* AgCuLiCsBr4 [C2, No. 5]: DFT-PBEsol electron effective mass m* 0.54 m0
* AgB [R-3m, No. 166]: BEEF-vdW D(E) averaged from about 0.2 eV below to about 0.2 eV above E_F 0.265 states/eV per atom
* CoSi [P6_3/mmc, No. 194]: DFT (LDA) calculated VBM–CBM gap 0.00 eV
* PtNO2F6 [Cmmm, No. 65], P = 3 GPa: HSE06+D3(BJ) volume per atom 12.0 Å³/atom
* ordered Sr0.5Ca0.5Ge [Amm2, No. 38]: DFT-r2SCAN D(E) averaged from about 0.4 eV below to about 0.4 eV above E_F 0.354 states/eV per atom, max. Γ phonon freq. (computed cell) 202.6 cm^-1, enthalpy of mixing ΔH_mix from the Cmcm end members SrGe and CaGe 13.24 meV/atom
* InAl2SbAs2 [P3m1]: DFT-r2SCAN (remark: without LO-TO splitting) highest phonon wavenumber at q = 0 (without LO–TO splitting) 368 cm^-1
* ordered MgS0.2Se0.2Te0.6 [R3m, No. 160], uniaxially strained by +0.8% along [0001]: GW (G0W0@PBEsol) calculated VBM–CBM gap 2.76 eV
* CaGeN [P4/nmm, No. 129], [001] axis strained by +3%, remaining dimensions unchanged: DFT-r2SCAN mean nearest-neighbour (NN) spacing 2.060 Å, shortest bond length from N to its first coordination sphere 1.855 Å, longest center-to-vertex distance in the N coordination polyhedron 1.855 Å